First-principles data

1. RbCuCoF7 in P21, #4: r2SCAN+U atomic volume 13.6 Å3/atom
2. H2SCl2O4 in Cm, #8: r2SCAN+D4 D_calc 2.15 g cm⁻³
3. RbZn2SbAs in P4/mmm: r2SCAN+rVV10 magnetization M 0.00 μB/atom
4. CsPH2 in Amm2: G0W0 with the Bethe-Salpeter equation (from r2SCAN) lowest direct exciton energy (G0W0+BSE) 3.50 eV, calculated exciton binding energy included in the optical gap 0.72 eV
5. U2TaC3 in R-3m: DFT-r2SCAN magnetization M 0.00 μB/atom
6. Ba3Cd2O3S2 in R3m: DFT-r2SCAN atomic volume 23.5 Å3/atom
7. BiBS3 in P63, #173: r2SCAN+rVV10 enthalpy of formation -0.39 eV/atom
8. Y6CoTe2 in Amm2, #38: DFT-r2SCAN enthalpy of formation -0.72 eV/atom
9. K3TlO3 in R3m, #160: the learned potential PET-MAD, at its own relaxed structure and not DFT's MLIP-relaxed volume 23.32 Å3/atom, ML-potential energy of formation for structures optimised with the same potential -1.158 eV/atom, machine-learned force field energy above the hull of competing phases at MLFF-optimised geometries 97 meV/atom
10. AgBiOBr2 in P21/m, #11: DFT-PBEsol D_calc 7.57 g cm⁻³
11. MgNb3Ni2B4 in Pmmm: DFT-PBE atomic volume 11.6 Å3/atom
12. AuSbTe in C2/m: r2SCAN+rVV10 atomic volume 25.9 Å3/atom
13. Rb4Mn3Cl4F8 in I4/mmm, #139: r2SCAN+rVV10 (remark: the magnetic order is undecided) max. atomic moment 4.17 Bohr magnetons, spontaneous magnetization 0.08 T, magnetic energy difference ΔE = E_other − E_FM (lowest-energy other order) -60 meV per magnetic atom
14. CsTi2Cl7 in P2/c, #13: r2SCAN+U+rVV10 magnetization M 0.00 μB/atom
15. KCaBi in Pnma, #62: r2SCAN+rVV10 enthalpy of formation -0.87 eV/atom
16. VCrPt6 in Fm-3m: DFT-PBE enthalpy of formation -0.35 eV/atom
17. LiCdRe3N6 in R3, #146: DFT-r2SCAN D_calc 10.42 g cm⁻³, formation energy with respect to competing phases -80 meV/atom, cohesive energy of the solid 5.18 eV/atom
18. 4H-BaMnO3 in P63/mmc: DFT-HSE06 calculated band gap 3.48 eV
19. ZnGaBS4 in I-4, #82: r2SCANh atomic volume 18.7 Å3/atom
20. KLi2BaTe4 in I4mm, #107: DFT-r2SCAN modulus of rigidity 15 GPa, Young's modulus E 37 GPa
21. Rb2TaAgPo4 in Fddd, #70: r2SCAN+rVV10 atomic volume 39.5 Å3/atom
22. Rb2LiAlF6 in R-3m, #166, NSP calculation: DFT-PBE calculated band gap 7.13 eV
23. LiMgPdP in F-43m, #216: DFT-r2SCAN magnetization M 0.00 μB/atom
24. LaHfSbO6 in P6322, #182: DFT-r2SCAN atomic volume 14.5 Å3/atom